Calculated properties

Ag3VO4 (P1) (no spin) was studied in r2SCAN, where its calculated min. direct gap equals 2.00 eV.
Within r2SCAN+rVV10, CsRb3Cl4 (R-3m) is found to have an enthalpy of formation of -2.28 eV/atom.
LiCr₂F₆ (P3̄1c) was studied in PBE, where its average volume per atom equals 11.3 Å3/atom.
TbPtIn (P6̄2m) was studied in PBE (remark: 4f moments left out), where its magnetization M equals 0.00 μB/atom.